Computed values

## RhO(acac) adsorbed on the Rh(111) surface, acac: acetylacetonate
rev-vdW-DF2 results
shortest bond from adsorbate Rh to surface Rh: 2.53 Å
d(C_ads–Rh_surf), shortest: 2.23 Å
d(O_ads–Rh_surf), shortest: 2.02 Å
d_max(C-C) within the adsorbate: 1.50 Å
longest rhodium-oxygen bond length in the adsorbate: 2.08 Å
longest carbon-oxygen bond length in the adsorbate: 1.27 Å